Simulation summary

cubic Laves phase PuPt2 / MACE-MPA-0 (machine-learned potential) / Hill shear modulus: 60.90 GPa / modulus of elasticity (Hill average): 161.9 GPa / elastic stiffness coefficient c11: 220.6 GPa / elastic stiffness coefficient c12: 127.2 GPa / elastic stiffness coefficient c44: 72.75 GPa / ν (Hill average): 0.330
Al6 As1 N2 P3 in P3m1 / PBEsol / Hill shear modulus: 42.32 GPa / modulus of elasticity (Hill average): 111.1 GPa / elastic stiffness coefficient c11: 148.7 GPa / elastic stiffness coefficient c12: 71.88 GPa / elastic stiffness coefficient c13: 61.51 GPa / elastic stiffness coefficient c33: 206.2 GPa
Cs2AgCoCl6 in P-3m1, on the lattice of Rb2AgCoCl6 / PET-OMat-S (machine-learned potential) / Hill shear modulus: 3.80 GPa / modulus of elasticity (Hill average): 10.42 GPa / elastic stiffness coefficient c11: 28.21 GPa / elastic stiffness coefficient c12: 10.80 GPa / elastic stiffness coefficient c13: 2.64 GPa / elastic stiffness coefficient c33: 33.78 GPa
At2 Cl1 La1 in R3m / PET-MAD-S 1.6+D3(BJ) (machine-learned potential) / Hill shear modulus: 10.13 GPa / modulus of elasticity (Hill average): 25.79 GPa / elastic stiffness coefficient c11: 58.88 GPa / elastic stiffness coefficient c12: 34.96 GPa / elastic stiffness coefficient c13: 2.50 GPa / elastic stiffness coefficient c33: 17.66 GPa
Cl8 Sr1 Y2 in P4/mmm / vdW-DF-C09 / Hill shear modulus: 17.64 GPa / modulus of elasticity (Hill average): 46.58 GPa / elastic stiffness coefficient c11: 113.0 GPa / elastic stiffness coefficient c12: 22.08 GPa / elastic stiffness coefficient c13: 16.82 GPa
Ge2 Mo1 Si2 Ti1 in F222 / PET-OMat-S (machine-learned potential) / Hill shear modulus: 112.1 GPa / modulus of elasticity (Hill average): 272.3 GPa / ν (Hill average): 0.215 / longitudinal acoustic velocity (polycrystalline average): 6.891 km s⁻¹ / S-wave velocity of the polycrystalline material: 4.152 km s⁻¹ / Θ_D (elastic): 558.0 K
ordered Zr0.5Ti0.5GeSe in P4mm / PBEsol / Hill shear modulus: 79.03 GPa / modulus of elasticity (Hill average): 194.0 GPa / elastic stiffness coefficient c11: 212.7 GPa / elastic stiffness coefficient c12: 79.93 GPa / elastic stiffness coefficient c13: 69.61 GPa / elastic stiffness coefficient c33: 204.8 GPa
Hf1 Nb4 in C2/m / PET-OMAD-S (machine-learned potential) / Hill shear modulus: 21.41 GPa / modulus of elasticity (Hill average): 60.95 GPa / ν (Hill average): 0.423 / longitudinal acoustic velocity (polycrystalline average): 4.009 km s⁻¹ / S-wave velocity of the polycrystalline material: 1.461 km s⁻¹ / Θ_D (elastic): 187.7 K
Ti3N2O in C2/m / MACE-MPA-0 (machine-learned potential) / Hill shear modulus: 116.5 GPa / modulus of elasticity (Hill average): 296.4 GPa / ν (Hill average): 0.273 / longitudinal acoustic velocity (polycrystalline average): 8.380 km s⁻¹ / S-wave velocity of the polycrystalline material: 4.686 km s⁻¹ / Θ_D (elastic): 726.0 K
K1 Na2 P1 in R3m / PBEsol / Hill shear modulus: 9.58 GPa / modulus of elasticity (Hill average): 23.86 GPa / elastic stiffness coefficient c11: 46.14 GPa / elastic stiffness coefficient c12: 15.76 GPa / elastic stiffness coefficient c13: 2.62 GPa / elastic stiffness coefficient c33: 21.41 GPa
Co1 La1 Pb1 in P4/nmm / MACE-MPA-0 (machine-learned potential) / Hill shear modulus: 21.42 GPa / modulus of elasticity (Hill average): 56.77 GPa / elastic stiffness coefficient c11: 99.01 GPa / elastic stiffness coefficient c12: 41.34 GPa / elastic stiffness coefficient c13: 29.34 GPa / elastic stiffness coefficient c33: 91.06 GPa
O1 Pt3 Zr1 in Pm-3m, same cell size and shape as Ti3ZrO / MACE-MPA-0 (machine-learned potential) / Hill shear modulus: 33.22 GPa / modulus of elasticity (Hill average): 94.99 GPa / elastic stiffness coefficient c11: 310.2 GPa / elastic stiffness coefficient c12: 183.0 GPa / elastic stiffness coefficient c44: 20.82 GPa / ν (Hill average): 0.430
strontium aluminum niobate in P4/mmm / SevenNet-l3i5+D3(BJ) (machine-learned potential) / Hill shear modulus: 99.88 GPa / modulus of elasticity (Hill average): 250.1 GPa / elastic stiffness coefficient c11: 345.0 GPa / elastic stiffness coefficient c12: 105.9 GPa / elastic stiffness coefficient c13: 102.0 GPa / elastic stiffness coefficient c33: 231.3 GPa
As2 Cu1 K4 Rb1 in R-3m, same cell size and shape as RbK4CuSb2 / PBEsol / Hill shear modulus: 4.05 GPa / modulus of elasticity (Hill average): 10.33 GPa / elastic stiffness coefficient c11: 20.52 GPa / elastic stiffness coefficient c12: 9.04 GPa / elastic stiffness coefficient c13: 3.22 GPa
CoTeBr in P3m1, on the lattice of RhTeBr / vdW-DF2 / Hill shear modulus: 11.72 GPa / modulus of elasticity (Hill average): 29.04 GPa / elastic stiffness coefficient c11: 67.33 GPa / elastic stiffness coefficient c12: 17.03 GPa / elastic stiffness coefficient c13: 6.02 GPa
AgCrRh2 in P4/mmm / PET-OMat-S (machine-learned potential) / Hill shear modulus: 69.71 GPa / modulus of elasticity (Hill average): 183.7 GPa / elastic stiffness coefficient c11: 318.6 GPa / elastic stiffness coefficient c12: 74.46 GPa / elastic stiffness coefficient c13: 125.5 GPa / elastic stiffness coefficient c33: 226.1 GPa
Mn1 Nb2 Ru3 in P4/mmm / PET-OMat-S (machine-learned potential) (remark: not the ground state) / Hill shear modulus: 75.98 GPa / modulus of elasticity (Hill average): 202.8 GPa / elastic stiffness coefficient c11: 297.7 GPa / elastic stiffness coefficient c12: 188.3 GPa / elastic stiffness coefficient c13: 147.0 GPa / elastic stiffness coefficient c33: 280.7 GPa
RuCu2Pt2Pd4 in Imm2 / PET-OMat-S (machine-learned potential) / Hill shear modulus: 60.85 GPa / modulus of elasticity (Hill average): 163.5 GPa / ν (Hill average): 0.343 / longitudinal acoustic velocity (polycrystalline average): 4.387 km s⁻¹ / S-wave velocity of the polycrystalline material: 2.144 km s⁻¹ / Θ_D (elastic): 293.7 K
Pb3Si3N8 in P-6 / PBEsol / Hill shear modulus: 51.14 GPa / modulus of elasticity (Hill average): 131.1 GPa / elastic stiffness coefficient c11: 163.9 GPa / elastic stiffness coefficient c12: 76.57 GPa / elastic stiffness coefficient c13: 35.60 GPa / elastic stiffness coefficient c33: 287.1 GPa
Co1 Te3 Y4 in Cmmm / SevenNet-l3i5 (machine-learned potential) / Hill shear modulus: 21.67 GPa / modulus of elasticity (Hill average): 57.07 GPa / ν (Hill average): 0.317 / longitudinal acoustic velocity (polycrystalline average): 3.720 km s⁻¹ / S-wave velocity of the polycrystalline material: 1.927 km s⁻¹ / Θ_D (elastic): 210.6 K
Ga1 Mn1 Ni6 in P-6m2 / PET-OMat-S (machine-learned potential) / Hill shear modulus: 69.21 GPa / modulus of elasticity (Hill average): 182.1 GPa / elastic stiffness coefficient c11: 268.6 GPa / elastic stiffness coefficient c12: 129.3 GPa / elastic stiffness coefficient c13: 93.72 GPa / elastic stiffness coefficient c33: 306.7 GPa
HRhS2 in Pmn21 / PET-MAD-S 1.6+D3(BJ) (machine-learned potential) / Hill shear modulus: 31.21 GPa / modulus of elasticity (Hill average): 75.39 GPa / ν (Hill average): 0.208
Al6 Mn5 in Immm / MACE-MPA-0 (machine-learned potential) / Hill shear modulus: 52.59 GPa / modulus of elasticity (Hill average): 134.7 GPa / ν (Hill average): 0.281 / longitudinal acoustic velocity (polycrystalline average): 6.059 km s⁻¹ / S-wave velocity of the polycrystalline material: 3.344 km s⁻¹ / Θ_D (elastic): 460.2 K
Ag2MgCl2Br2 in Cmmm / PBEsol / Hill shear modulus: 10.31 GPa / modulus of elasticity (Hill average): 28.21 GPa / ν (Hill average): 0.368 / longitudinal acoustic velocity (polycrystalline average): 3.232 km s⁻¹ / S-wave velocity of the polycrystalline material: 1.476 km s⁻¹
Sc3RhCo2 in I4/mmm, I4/mmm order with 67% unlike pairs / PET-OMat-S (machine-learned potential) / Hill shear modulus: 54.52 GPa / modulus of elasticity (Hill average): 142.4 GPa / maximum zone-centre vibrational frequency of the computational cell: 294.3 cm^-1 / total energy with respect to the P4/mmm-ordered phase: 7.500 meV per atom / ν (Hill average): 0.306 / longitudinal acoustic velocity (polycrystalline average): 5.603 km s⁻¹
Co2 Hf1 Mg1 in Fm-3m / PET-OMat-S (machine-learned potential) / Hill shear modulus: 72.79 GPa / modulus of elasticity (Hill average): 185.4 GPa / elastic stiffness coefficient c11: 225.4 GPa / elastic stiffness coefficient c12: 91.68 GPa / elastic stiffness coefficient c44: 77.06 GPa / ν (Hill average): 0.273
Co3 Fe1 Pd1 in P2_1/m / MACE-MPA-0 (machine-learned potential) / Hill shear modulus: 71.89 GPa / modulus of elasticity (Hill average): 188.6 GPa / ν (Hill average): 0.312 / longitudinal acoustic velocity (polycrystalline average): 5.351 km s⁻¹ / S-wave velocity of the polycrystalline material: 2.798 km s⁻¹ / Θ_D (elastic): 404.1 K
Ni7Cu2 in P-62m / MACE-MPA-0 (machine-learned potential) / Hill shear modulus: 64.36 GPa / modulus of elasticity (Hill average): 172.1 GPa / elastic stiffness coefficient c11: 292.7 GPa / elastic stiffness coefficient c12: 140.3 GPa / elastic stiffness coefficient c13: 95.23 GPa / elastic stiffness coefficient c33: 333.6 GPa
ordered Nb1.5Ta1.5HfC4 in P2/m / MACE-MPA-0 (machine-learned potential) / Hill shear modulus: 208.1 GPa / modulus of elasticity (Hill average): 517.3 GPa / ν (Hill average): 0.243 / longitudinal acoustic velocity (polycrystalline average): 7.322 km s⁻¹ / S-wave velocity of the polycrystalline material: 4.265 km s⁻¹ / Θ_D (elastic): 622.9 K
Bi1 Ga1 In4 N4 in R3m / SevenNet-0 (machine-learned potential) / Hill shear modulus: 20.54 GPa / modulus of elasticity (Hill average): 55.91 GPa / elastic stiffness coefficient c11: 113.9 GPa / elastic stiffness coefficient c12: 58.05 GPa / elastic stiffness coefficient c13: 42.47 GPa / elastic stiffness coefficient c33: 95.37 GPa
Al2 B3 In2 N7 in Imm2 / SevenNet-0 (machine-learned potential) / Hill shear modulus: 103.3 GPa / modulus of elasticity (Hill average): 268.9 GPa / ν (Hill average): 0.302 / longitudinal acoustic velocity (polycrystalline average): 8.436 km s⁻¹ / S-wave velocity of the polycrystalline material: 4.496 km s⁻¹ / Θ_D (elastic): 703.4 K
Bi2 Se7 Sr2 in Imma / SevenNet-0 (machine-learned potential) / Hill shear modulus: 9.22 GPa / modulus of elasticity (Hill average): 25.50 GPa / ν (Hill average): 0.383 / longitudinal acoustic velocity (polycrystalline average): 2.984 km s⁻¹ / S-wave velocity of the polycrystalline material: 1.298 km s⁻¹ / Θ_D (elastic): 138.0 K